Calculated properties

At the AM05 level, C15 CaAl2 (space group Fd-3m, no. 227) shows a density of states N(E) averaged over approximately EF ± 0.4 eV of 0.504 states/eV per atom.